According to RPBE on rescaled r²SCAN geometries, a pair of substitutional ruthenium (replacing copper) and interstitial nitrogen atoms in cubic Cu (copper) (space group Fm-3m, cubic) (supercell, N_sites = 108) (remark: not checked against measurements; only an order of magnitude, with no vibrational entropy) has a log₁₀ K_pair at 100 °C (dilute-limit equilibrium ratio of pair concentration to the product of isolated-solute concentrations, all per host atom) of 9.5 and a log₁₀ K_pair at 400 °C (dilute-limit equilibrium ratio of pair concentration to the product of isolated-solute concentrations, all per host atom) of 5.6.
According to r²SCAN, the Mo-N pair (Mo on Al's site and interstitial N) in Al (space group Fm-3m) (108-site supercell) (remark: not checked against measurements; the interaction reaches far, so further shells and periodic images may matter; may not be converged with the k-mesh; only an order of magnitude, with no vibrational entropy) has a log₁₀ K_pair at 100 °C (dilute-limit equilibrium ratio of pair concentration to the product of isolated-solute concentrations, all per host atom) of 2.6 and a log₁₀ K_pair at 400 °C (dilute-limit equilibrium ratio of pair concentration to the product of isolated-solute concentrations, all per host atom) of 1.9.